First-principles data

Task: estimate the rev-vdW-DF2 result for cyclo[C(C(C)(CH))CCC(CH3)(O)CHCH] adsorbed on Ru(10-11).
Answer: shortest adsorbate-to-substrate C–Ru bond distance 1.99 angstrom, shortest adsorbate-to-substrate O–Ru bond distance 2.11 angstrom, r_max(C–C), adsorbate-internal bonds 1.54 angstrom and intra-adsorbate C–O bond length 1.48 angstrom